Within PBE, Cs$_{6}$Mo$_{2}$O$_{9}$ (#225) (treated as non-magnetic) is found to have a theoretical density of 3.57 g/cm^3 and a cohesive energy of 4.58 eV/atom.
F$_{6}$MnNaTi (#102) was studied in r2SCAN, where its theoretical density equals 3.41 g/cm^3, its ΔE vs. competing phases equals 6 meV per atom and its cohesive energy equals 4.86 eV/atom.
BRe$_{2}$Ta (#62) was studied in PBE, where its theoretical density equals 17.66 g/cm^3, its ΔE vs. competing phases equals 21 meV per atom, its cohesive energy equals 7.93 eV/atom and its total DOS at the Fermi energy equals 0.29 per eV per atom.
Within r2SCAN, CaMg$_{4}$P$_{4}$Zn (#156) is found to have a theoretical density of 2.75 g/cm^3, a ΔE vs. competing phases of 16 meV per atom and a cohesive energy of 3.29 eV/atom.
Within r2SCAN, 1T-CrTe$_{2}$ is found to have a theoretical density of 6.33 g/cm^3, a ΔE vs. competing phases of 22 meV per atom, a cohesive energy of 3.04 eV/atom and a total DOS at the Fermi energy of 0.45 per eV per atom.
Nb$_{3}$Ru$_{5}$ (#65) (treated as non-magnetic) was studied in PBE, where its theoretical density equals 10.55 g/cm^3, its cohesive energy equals 7.06 eV/atom and its total DOS at the Fermi energy equals 0.65 per eV per atom.
La3Pt2 (P4/mbm) was studied in PBE, where its theoretical density equals 9.80 g/cm^3, its ΔE vs. competing phases equals 41 meV per atom, its cohesive energy equals 5.68 eV/atom and its total DOS at the Fermi energy equals 0.93 per eV per atom.
CaCsH$_{3}$O$_{3}$ (#161) was studied in r2SCAN+rVV10, where its theoretical density equals 3.56 g/cm^3 and its cohesive energy equals 4.14 eV/atom.
Within r2SCAN, Co4NiPt (C2/m) is found to have a theoretical density of 11.65 g/cm^3, a ΔE vs. competing phases of 66 meV per atom, a cohesive energy of 4.89 eV/atom and a total DOS at the Fermi energy of 0.98 per eV per atom.
IrRh$_{2}$Sb$_{3}$Te$_{3}$ (#4) was studied in r2SCAN, where its theoretical density equals 9.34 g/cm^3, its ΔE vs. competing phases equals 21 meV per atom and its cohesive energy equals 4.12 eV/atom.
Within r2SCAN, AsMnNa (#189) is found to have a theoretical density of 4.35 g/cm^3, a ΔE vs. competing phases of 187 meV per atom and a cohesive energy of 2.89 eV/atom. Experiment gives AsMnNa (Cu2Sb type, P4/nmm) a density of 4.09 g/cm³ (measured density).
Within r2SCAN, Be$_{2}$Co$_{2}$Gd (#139) is found to have a theoretical density of 7.21 g/cm^3, a cohesive energy of 4.25 eV/atom and a total DOS at the Fermi energy of 0.53 per eV per atom.